Q: What does rVV10 give for Li2MoBr6 (No. 148)?
A: The net moment is 0.22 μB/atom.

Q: What does r2SCAN give for VInPF6 (No. 143)?
A: The net moment is 0.33 μB/atom.

Task: estimate the LDA result for HfNi3Zn4 (No. 139) (at the lattice parameters of HfTi3Zn4).
Answer: net moment 0.00 μB/atom

Q: What does PBEsol give for LaMnAsO6 (No. 149)?
A: The net moment is 0.33 μB/atom.